Calculated properties

Q: What does B2GP-PLYP-D3(BJ)//ωB97X-D3(BJ) give for the reaction CoCl₂(NH₃)(g) + e⁻ → CoCl₂(g) + NH₃⁺(g) + 2e⁻ (remark: not checked against measurements)?
A: The thermochemical threshold energy at 0 K is 11.15 eV.

Q: What does B2GP-PLYP-D3(BJ)//ωB97X-D3(BJ) give for the gas-phase dissociative electron attachment e⁻ + nPrSH → nPr + SH⁻ (parent molecule: 1-propanethiol) (remark: not checked against measurements)?
A: The thermochemical threshold energy at 0 K is 0.86 eV.

Q: What does CCSD(T)//ωB97X-D3(BJ) give for the gas-phase dissociative electron attachment e⁻ + Si(iPr)F2 → SiF2⁻ + iPr (remark: not checked against measurements)?
A: The thermochemical threshold energy at 0 K is 1.22 eV.

Q: What does B2GP-PLYP-D3(BJ)//ωB97X-D3(BJ) give for the process TiBr₂(g) + e⁻ → TiBr(g) + Br⁺(g) + 2e⁻ (remark: not checked against measurements)?
A: The thermochemical threshold energy at 0 K is 16.11 eV.

Task: estimate the B2GP-PLYP-D3(BJ)//ωB97X-D3(BJ) result for e + AcOH → OH + CH₃CO+ + 2e (dissociative ionization, gas phase) (parent molecule: acetic acid) (remark: this method's mean absolute error is over its lab check's limit).
Answer: thermochemical threshold energy at 0 K 11.49 eV

Q: What does r²SCAN-D4//ωB97X-D3(BJ) give for the gas-phase ion-pair formation e⁻ + SnMe3(NHMe) → SnMe3⁻ + NHMe⁺ (rearranged) + e⁻ (remark: not checked against measurements)?
A: The thermochemical threshold energy at 0 K is 7.37 eV.

Task: estimate the CCSD(T)//ωB97X-D3(BJ) result for the gas-phase dissociative ionization e⁻ + SiH2 → SiH⁺ + H + 2 e⁻ (remark: not checked against measurements).
Answer: thermochemical threshold energy at 0 K 11.16 eV

Task: estimate the B2GP-PLYP-D3(BJ)//ωB97X-D3(BJ) result for the gas-phase dissociative electron attachment e⁻ + Mo(NtBu)2H2 → Mo(NtBu)H2⁻ + NtBu (remark: not checked against measurements; the double hybrid and the other functionals disagree).
Answer: thermochemical threshold energy at 0 K 4.77 eV

Task: estimate the r²SCAN-D4//ωB97X-D3(BJ) result for the gas-phase dissociative ionization e⁻ + MoCl4(NEtMe) → MoCl4⁺ + NEtMe + 2 e⁻ (remark: not checked against measurements).
Answer: thermochemical threshold energy at 0 K 10.39 eV

Task: estimate the B2GP-PLYP-D3(BJ)//ωB97X-D3(BJ) result for the reaction BH₃(AsH₃)(g) + e⁻ → BH₃(g) + AsH₃⁺(g) + 2e⁻ (remark: not checked against measurements).
Answer: thermochemical threshold energy at 0 K 10.25 eV

Q: What does CCSD(T)//ωB97X-D3(BJ) give for the reaction BH(OH₂)(g) + e⁻ → BH⁻(g) + H₂O⁺(g) + e⁻ (remark: not checked against measurements; a structure keeps a stray imaginary mode; the neutral has a lower form)?
A: The thermochemical threshold energy at 0 K is 12.65 eV.

Task: estimate the r²SCAN-D4//ωB97X-D3(BJ) result for the gas-phase dissociative ionization e⁻ + WCpH → WH + Cp⁺ + 2 e⁻ (remark: not checked against measurements).
Answer: thermochemical threshold energy at 0 K 12.06 eV

Task: estimate the PBE0-D3(BJ)//ωB97X-D3(BJ) result for the MoBr₃⁺ + O + 2e⁻ channel in electron ionization of gaseous MoOBr₃ (remark: not checked against measurements).
Answer: thermochemical threshold energy at 0 K 14.52 eV

Task: estimate the r²SCAN-D4//ωB97X-D3(BJ) result for the process YF₂(g) + e⁻ → YF(g) + F⁺(g) + 2e⁻ (remark: not checked against measurements).
Answer: thermochemical threshold energy at 0 K 24.26 eV

Task: estimate the ωB97M-V//ωB97X-D3(BJ) result for the gas-phase dissociative ionization e⁻ + InMe2(NH2) → InMe(NH2) + CH3⁺ + 2 e⁻ (remark: not checked against measurements).
Answer: thermochemical threshold energy at 0 K 12.51 eV

Q: What does CCSD(T)//ωB97X-D3(BJ) give for the gas-phase dissociative ionization e⁻ + AlMe2(O2CH) → AlMe2 + O2CH⁺ (rearranged) + 2 e⁻ (remark: not checked against measurements)?
A: The thermochemical threshold energy at 0 K is 13.60 eV.

Task: estimate the CCSD(T)//ωB97X-D3(BJ) result for the gas-phase dissociative electron attachment e⁻ + MoCl2(NMe2) → MoCl(NMe2)⁻ + Cl (remark: not checked against measurements; a ground state's spin is unsure).
Answer: thermochemical threshold energy at 0 K 3.21 eV

Task: estimate the B2GP-PLYP-D3(BJ)//ωB97X-D3(BJ) result for the gas-phase dissociative electron attachment e⁻ + SiH(NsBu2) → Si(NsBu2) + H⁻ (remark: not checked against measurements).
Answer: thermochemical threshold energy at 0 K 2.66 eV

Task: estimate the B2GP-PLYP-D3(BJ)//ωB97X-D3(BJ) result for the gas-phase dissociative electron attachment e⁻ + tBuSH → StBu + H⁻ (parent molecule: tert-butanethiol) (remark: not checked against measurements).
Answer: thermochemical threshold energy at 0 K 3.11 eV

Task: estimate the B2GP-PLYP-D3(BJ)//ωB97X-D3(BJ) result for the gas-phase dissociative ionization e⁻ + ZnMe(SiMe3) → Zn(SiMe3)⁺ + CH3 + 2 e⁻ (remark: not checked against measurements).
Answer: thermochemical threshold energy at 0 K 8.75 eV

Q: What does B2GP-PLYP-D3(BJ)//ωB97X-D3(BJ) give for the gas-phase dissociative ionization e⁻ + TiMeF2 → TiMeF + F⁺ + 2 e⁻ (remark: not checked against measurements)?
A: The thermochemical threshold energy at 0 K is 23.82 eV.

Q: What does r²SCAN-D4//ωB97X-D3(BJ) give for the gas-phase ion-pair formation e⁻ + NbF4(NHMe) → NbF4⁻ + NHMe⁺ (rearranged) + e⁻ (remark: not checked against measurements)?
A: The thermochemical threshold energy at 0 K is 8.17 eV.

Q: What does CCSD(T)//ωB97X-D3(BJ) give for ion-pair production in the gas phase (e + SnH₂(AsH₃) → SnH(AsH₃)⁺ + H⁻ + e) (remark: not checked against measurements)?
A: The thermochemical threshold energy at 0 K is 8.39 eV.

Task: estimate the PBE0-D3(BJ)//ωB97X-D3(BJ) result for the gas-phase dissociative electron attachment e⁻ + Ni(CO)2(py) → Ni(CO)(py)⁻ + CO (py: pyridine) (remark: not checked against measurements; the double hybrid and the other functionals disagree).
Answer: thermochemical threshold energy at 0 K 0.58 eV